Simulation summary

| Crystal | Space group | System | Functional | Result |
|---|---|---|---|---|
| Ag2HgGeTe2S2 | P1 | - | r²SCAN | magnetic moment per atom 0.00 μB/atom |
| ZnGaAsS | Pca21 | (010) surface, against: water | HSE06, as a correction to r²SCAN+rVV10 | E_vac − E_VBM (HSE06) 5.63 eV; electron affinity χ calculated with HSE06 3.14 eV |